Computed values

## zincblende BP, Hf_B center
DFT-r2SCAN results
dNN(Hf–P) at q = +1: 2.29 Å
hafnium displacement from the lattice site in the +1 charge state: 0.88 Å
dNN(Hf–P) at q = 0: 2.29 Å
hafnium displacement from the lattice site in the 0 charge state: 0.98 Å